Simulation summary

| Formula | Functional | Remark | Standard deviation across sites of the energy of a hydroxyl next to two trapped electrons relative to the hydride in charge state -1 [eV] |
|---|---|---|---|
| H interstitial in amorphous In-Sn-Zn-O (In:Sn:Zn = 4:1:1) | HSE06 (relaxed in HSE06) | a learned potential made the glass; not checked against measurements; some of its traps are shallow in r2SCAN, and may ionise in a larger cell | 0.54 |